Simulation summary

InAlPAs [R3m], -1% biaxial strain in the (0001) plane; SevenNet-l3i5 (machine-learned potential); lowest zone-centre optic mode frequency (negative when imaginary) 75.85 cm^-1
cubic perovskite BaZrO3, at 6 GPa; rigid-ion Morse (force field); lowest zone-centre optic mode frequency (negative when imaginary) 142.3 cm^-1
Al3As2Sb [No. 156]; r²SCAN; lowest zone-centre optic mode frequency (negative when imaginary) 39.63 cm^-1
beta-tin Ge [No. 141]; GGA-PBE; lowest zone-centre optic mode frequency (negative when imaginary) 67.54 cm^-1
zinc-blende ZnS, +1.6% uniaxial strain along [111]; GGA-PBEsol; lowest zone-centre optic mode frequency (negative when imaginary) 272.7 cm^-1; direction-averaged optical dielectric constant 6.073; orientationally averaged refractive index in the long-wavelength limit 2.464; n_e − n_o 0.022 [observed: unstrained ZnS (sphalerite, F-43m): refractive index = 2.37 (at 589 nm, mineral); unstrained ZnS (wurtzite, P63mc): size of the birefringence = 0.02; unstrained ZnS (zincblende, F-43m): electronic permittivity = 5.14]
wurtzite CdS [No. 186], -2% uniaxial strain along [11-20]; GGA-PBEsol; lowest zone-centre optic mode frequency (negative when imaginary) 39.93 cm^-1
LaAg2Al3 [P6/mmm]; GGA-PBE; lowest zone-centre optic mode frequency (negative when imaginary) 84.58 cm^-1
ordered Hf0.5Zr0.25Ti0.25O2 [No. 21], +1% biaxial strain in the (001) plane; r²SCAN; lowest zone-centre optic mode frequency (negative when imaginary) 102.2 cm^-1
C15 ZrMo2 [Fd-3m], +0.8% biaxial strain in the (001) plane; r²SCAN; lowest zone-centre optic mode frequency (negative when imaginary) 167.8 cm^-1
Ga2AlAs2Sb [No. 119], +0.5% biaxial strain in the (001) plane; PET-MAD-S 1.6 (machine-learned potential); lowest zone-centre optic mode frequency (negative when imaginary) 69.78 cm^-1
palladium nickel germanide PdNiGe2 [No. 31]; GGA-PBEsol; lowest zone-centre optic mode frequency (negative when imaginary) 85.14 cm^-1
AuCu3-type ThSn3, -2% biaxial strain in the (001) plane; PET-MAD-S 1.6 (machine-learned potential); lowest zone-centre optic mode frequency (negative when imaginary) 57.43 cm^-1
Mg3Sn2O5 [I4/mmm]; SevenNet-l3i5 (machine-learned potential) (remark: doubtful: it relaxed to a cell whose proportions differ from the given one's by over 8%); lowest zone-centre optic mode frequency (negative when imaginary) -156.4 cm^-1
hafnium tantalum carbide HfTa3C4 [No. 221]; vdW-DF-cx; lowest zone-centre optic mode frequency (negative when imaginary) 147.0 cm^-1
purple gold (AuAl2), -1% uniaxial strain along [111]; r²SCAN; lowest zone-centre optic mode frequency (negative when imaginary) 231.1 cm^-1
ordered CdSe0.5Te0.5 [No. 156]; PET-MAD-S 1.6 (machine-learned potential); lowest zone-centre optic mode frequency (negative when imaginary) 28.95 cm^-1